monoclinic C1 Hf1 N1 Zr1 (P2/m, #10), initial space group P2/m, form 1
functional: PBEsol
formation energy: -1.53 eV per atom

tetragonal Gd1 Ir2 K1 S6 (P4/mmm, #123)
functional: PET-OMat-S (machine-learned potential)
bulk modulus: 97 GPa

tetragonal Al2 Ba1 Hf1 O6 (P4/mmm, #123), 20 GPa
functional: PBEsol
lowest optical phonon at the zone centre (negative if imaginary): -201.3 cm⁻¹

hexagonal Sb3 Te4 (P6₃/m, #176)
functional: rSCAN
remark: doubtful: it includes the strain energy of another functional's geometry
formation energy: 0.06 eV per atom